DFT results

We ran HSE06 on a Te(As) center in cubic GaAs (with the pure elements as reservoirs) (remark: not checked against measurements) and found that its E_form (EF at midgap) is 0.39 eV, its lowest-formation-energy charge state at midgap is 1 e and its formation energy E_f of the defect with charge +1 for a Fermi level at the top of the valence band is -0.29 eV. We ran transition-state theory on HSE06-D3(BJ)//r2SCAN+rVV10 on the reaction HfCp2Me2 → Hf(C5H5)2Me* + Me* (HfCp2Me2 = bis(cyclopentadienyl)dimethylhafnium) on a-Ta₂O₅ with a surface OH coverage of 4.7 per nm² (1.27 nm² cell, gas at 10 Pa) (remark: r2SCAN+rVV10 missed its lab check on sticking probabilities; one patch of a glass that a learned potential made; the slab has a lower form; with estimated vibrations) and found that its common logarithm of the forward reaction rate coefficient (per second, from the adsorbed state) at 250 °C is 4.7. When monoclinic (P21/c) ZrO2 with Ga on 12.5% of the cation sites and compensating vacancies on 3.12% of the O sites (clamped to the polar phase's (111) plane at +2% biaxial strain, in its own lowest orientation, one quasi-random Zr28Ga4O62 cell) is calculated with r2SCAN+rVV10 (remark: not checked against measurements), the mean static k value at fixed strain is 21.0, the out-of-plane static dielectric constant (constant strain, long axis ~55° and twofold axis ~55° from the film normal, normal inside the obtuse angle) is 22.1, the average high-frequency dielectric constant ε∞ is 4.89, the minimum principal value of the static relative permittivity tensor at fixed strain is 18.8, the middle principal static relative permittivity at fixed strain is 21.9 and the maximum principal static dielectric constant, strain-clamped is 22.5. We ran r2SCAN on Sn at the coincidence interface of Cu(111) with β-Si3N4(0001) (substituting on the most compressed Cu site, one solute atom per 0.50 nm², matched at 9:1 surface cells, rotated by 0°, Si3N4 strained by -0.3% and -0.3%) (remark: not checked against measurements; an idealized interface, with no sites tried inside the Si3N4) and found that its segregation energy ΔE_seg from a bulk Cu substitutional site (negative if bound) is 0.03 eV. We ran PBE0-D3(BJ) on the gas-phase reaction Sr(NEt2)2 → SrH(NEt2) + EtN=CHMe and found that its imaginary frequency of the transition state (absolute value) is 175 cm⁻¹, its C-H distance of the breaking bond at the TS is 2.401 Å, its Sr-N distance of the breaking bond at the TS is 2.552 Å and its interatomic distance between strontium and hydrogen in the transition state, for the bond that forms is 2.244 Å. We ran PBE0-D3(BJ) on r2SCAN+rVV10 geometries on the reaction Si-H + H2O → Si-OH + H2 of one molecule with one Si-H bond in hydrogenated a-Si containing 10 atomic percent hydrogen (represented by H₁₂Si₁₀₈) (at one 1.5 Å bond picked as typical, with the attacked Si bonded to 2 H and 2 Si, and the leaving H to 1 Si) (remark: not checked against measurements; a learned potential made the glass; some cells of the glass have a lower form) and found that its initial-state energy (molecule next to the bond) referenced to the free gas and the bare glass is 0.00 eV. We ran LAK with a full core hole on r2SCAN geometries on an O atom (neighbours Ga at 1.87 Å (which has 4 O), In at 2.02 Å (4 O), Zn at 2.17 Å (4 O); 1.84 Å from the defect) at an O vacancy (charge +2; the missing O was bonded to 1 In, 2 Ga and 1 Zn; nearest metals Ga at 1.9 Å, Ga at 2.0 Å, Zn at 2.1 Å, In at 2.5 Å and Zn at 3.7 Å) in InGaZnO₄ (amorphous, low density, 5.24 g/cm³) (remark: such values missed their lab check; a learned potential made the glass; includes a lasting rearrangement of the glass) and found that its O K-edge XAS onset shift vs. the same atom in the defect-free structure is 0.04 eV and its centre-of-gravity shift of the O K-edge absorption spectrum with respect to the same atom in the defect-free cell is -0.28 eV. When *Mo(NH)Cl₂ + *H → *Mo(NH)Cl + *HCl over Mo/N-terminated β-phase Mo₂N(001) is calculated with optB88-vdW//rev-vdW-DF2 (remark: the same calculation in rev-vdW-DF2 missed its lab check; the saddle is only one stage's, and another may be higher; DFT didn't follow the whole path), the activation energy relative to the separately adsorbed reactants is 2.35 eV. We ran r2SCAN with HSE06 band edges on interstitial H in monoclinic HfO2 (P21/c) (remark: a lower state may be missing; the host's gap may be too narrow) and found that its charge-state transition level (-1/+1) referenced to the VBM is 3.91 eV and its charge-state transition level (-1/+1) under the CBM is 1.78 eV. We ran r2SCAN on an O atom (bonded to 3 In and 1 Ga; 3.45 Å from the defect) at interstitial H (charge -1; as H on metal; nearest metals In at 1.8 Å, In at 2.0 Å, Ga at 2.8 Å, In at 3.0 Å and Ga at 3.7 Å) in amorphous In-Ga mixed oxide with a molar In-to-Ga ratio of 3:1 (remark: not checked against measurements; a learned potential made the glass; usually not the lowest form at this charge; without the cell's charged background, about 0.2 eV higher per unit of positive charge; with the core hole its sign may differ) and found that its O 1s binding energy shift in the initial-state approximation, relative to the O mean in the pristine film is 0.06 eV and its defect-induced initial-state shift in the O 1s binding energy of the same atom is -0.10 eV. We ran ωB97X-D3(BJ) on the GeH₄ + SiH₂Cl₂ → GeH₃Cl + SiH₃Cl ligand-exchange transition state in the gas phase (singlet path) and found that its imaginary frequency magnitude is 242 cm⁻¹, its Ge–Si bond length (additional bond between the reactants) is 2.96 Å, its Mayer bond order of the extra germanium–silicon bond connecting the two reactant fragments is 0.19 and its Hirshfeld charge of the first reactant fragment is 0.22 e. We ran LDA on wurtzite-structure AlN containing 16.7 at.% magnesium and 16.7 at.% silicon relative to total cations (stress-free, one quasi-random Al32Mg8Si8N48 cell) and found that its static dielectric constant perpendicular to c at fixed strain is 8.41 and its static dielectric tensor component ε33 at fixed strain is 9.78.